With DFT (LDA), we obtain for tetragonal Sr2MgWO6 ((001) in-plane biaxial strain of +2%) a mean atomic volume of 12.3 Å³/atom.